A neutral S vacancy (site 1 of 3) in Ga8Se5S3 (P3m1) (48-atom cell) was studied in PBE+D3(BJ), where its average nearest-neighbor outward relaxation at the defect site equals -0.278 Å and its max. displacement of host atoms equals 0.278 Å.

Within GGA-PBE, orthorhombic InCuAu (Cmcm) is found to have a cell parameter a of 3.261 Å, a b lattice parameter of 14.35 Å, a unit cell dimension c of 4.517 Å, a mass density of 11.80 g/cc, an average nearest-neighbor distance of 2.765 Å and a minimum distance between any two atoms of 2.755 Å.

a (11$\bar{2}$0)-oriented alpha-GaLiO$_2$ surface (t$_{film}$ = 5.8 Å) was studied in GGA-PBE (remark: doubtful: it includes the strain energy of another functional's geometry), where its surface energy equals 1.39 J/m^2.

Within GGA-PBEsol, an O-on-C substitution (O$_{\mathrm{C}}$) (site 1 of 3) in trigonal Zr$_3$C$_2$N (P$\bar{3}$1m) (1 of 12 replaced) is found to have a density of states within about 0.4 eV of the Fermi energy of 0.325 states/eV per atom.

monoclinic Al$_3$Ga$_2$As$_2$SbP$_2$ (Cm) was studied in rSCAN (remark: doubtful: it includes the strain energy of another functional's geometry), where its excess enthalpy over a mechanical mixture of Cm Ga$_2$Al$_3$As$_2$Sb$_3$ and Cm Ga$_2$Al$_3$As$_2$P$_3$ equals 23.20 meV per atom.

Within GGA-PBE, tetragonal Pb$_3$SrLi$_4$N$_4$ (I$\bar{4}$2m) is found to have a density of states within about 0.4 eV of the Fermi energy of 0.252 states/eV per atom and a highest Γ-point phonon frequency of the simulation cell of 668.6 cm-1.

Within r²SCAN, As substituting for Ge in Si3C2Ge (P21) (1 in 4) is found to have a density of states within about 0.4 eV of the Fermi energy of 0.169 states/eV per atom.

Within RPBE, the (010) surface of Ta2O5 (Cmmm) (19.7 Å film) is found to have a surface energy of 0.48 J/m^2.

A neutral Hg monovacancy (V$_{\mathrm{Hg}}$) (next to 1 Se and 3 Te) in trigonal Hg$_2$CdSeTe$_2$ (P3m1) (calculated in a cell of 24 atoms) was studied in HSE06+D3(BJ) (remark: doubtful), where its net spin magnetization integrated over the cell equals 0.500 μ_B and its largest single-site spin moment (m$_{max}$) equals 0.109 μ_B.

Within DFT-LDA, monoclinic Zn$_5$Hg$_3$S$_8$ (Pm) is found to have an average distance between Hg and its 4 nearest neighbours of 2.496 Å.

Within HSE06@PBE, 4H-SnS$_2$ (P6$_3$mc) is found to have a calculated E$_g$ (direct) of 2.198 eV. As measured, SnS2 (CdI2 type, P-3m1) has a smallest direct gap of 2.88 eV (single crystal, forbidden direct transitions, optical absorption).

Within GGA-PBE, a Sb-on-Si substitution (Sb$_{\mathrm{Si}}$) (site 1 of 3) in moissanite-6H (SiC) (Sb doping level: 16.7%) is found to have a net spin magnetization integrated over the cell of 1 μ_B and a largest single-site spin moment (m$_{max}$) of 0.365 μ_B.